Computed values

We ran r²SCAN on Ni replacing Co in Ru5Co (P-3m1) (16.7% Ni) (remark: doubtful) and found that its cell spin magnetic moment is 7.921 μ_B.
When Ga replacing Cd in CdSnZn2Te4 (I-4) (1 in 4) is calculated with r²SCAN (remark: doubtful), the cell spin magnetic moment is 0.500 μ_B and the largest atomic spin magnetic moment is 0.122 μ_B.
We ran r²SCAN on N replacing O (site 2 of 2) in Ca5CoO6 (C2/m) (1 in 18) and found that its cell spin magnetic moment is 10 μ_B and its largest atomic spin magnetic moment is 2.668 μ_B.
We ran optB88-vdW on a neutral Ag vacancy (site 1 of 2) in Ag2TlBiCl6 (R3) (30-atom cell) (remark: doubtful) and found that its cell spin magnetic moment is 0.393 μ_B and its largest atomic spin magnetic moment is 0.080 μ_B.
When Ge replacing P (site 4 of 8) in ordered Ga0.625Al0.375P (Cm) (1 in 16) is calculated with GGA-PBEsol (remark: doubtful: the moment doesn't fit the electron count, so bands are partly filled on this k-mesh), the cell spin magnetic moment is 0.555 μ_B and the largest atomic spin magnetic moment is 0.105 μ_B.
We ran r2SCAN+D3(BJ)-ATM on Cl replacing Se in a sheet of Mg2SeI2 (1 in 9) (remark: doubtful) and found that its cell spin magnetic moment is 0.500 μ_B and its largest atomic spin magnetic moment is 0.016 μ_B.
We ran r2SCAN+D4 on Cu replacing Mg in KMg4Sb3 (P4/mmm) (1 in 16) (remark: doubtful) and found that its cell spin magnetic moment is 0.250 μ_B and its largest atomic spin magnetic moment is 0.045 μ_B.
We ran TASK on Zn replacing Ag (site 2 of 2) in Ag2PbSnCl6 (R3) (25% Zn) (remark: doubtful) and found that its cell spin magnetic moment is 1.012 μ_B.
We ran TPSSh on a neutral As vacancy (next to 2 Al and 2 In) in InGa2AlAs4 (Pmm2) (32-atom cell) (remark: doubtful) and found that its cell spin magnetic moment is 0.500 μ_B and its largest atomic spin magnetic moment is 0.054 μ_B.
When Cr substituting for Si in CuSiO3 (Pmma) (1 in 8) is calculated with r2SCAN+rVV10 (remark: not the ground state), the cell spin magnetic moment is 10 μ_B.
When Te substituting for Cl (site 2 of 2) in Cs2ZrI3Cl3 (Fmm2) (8.33% Te) is calculated with Hartree-Fock, the cell spin magnetic moment is 1 μ_B and the largest atomic spin magnetic moment is 0.650 μ_B.
We ran r2SCAN+rVV10 on Ga replacing Ni in L12 MnNi3 (Pm-3m) (1 in 24) (remark: doubtful) and found that its cell spin magnetic moment is 43.34 μ_B.